formula & space group & functional & distance to the next valence band [eV] \\
\hline
Ag5ScF8 & C2 & r²SCAN & 0.07 \\
Sr3AsN & C2/m & r2SCAN+rVV10 & 0.49 \\